{"compound": "Cr1 Nb1 Zr1", "space_group": "Imma, no. 74", "method": "r2SCAN", "formation energy [eV per atom]": 0.09}
{"compound": "Mo1 Ni12 Sn3", "space_group": "P4/mmm, no. 123", "method": "r2SCAN", "formation energy [eV per atom]": -0.09}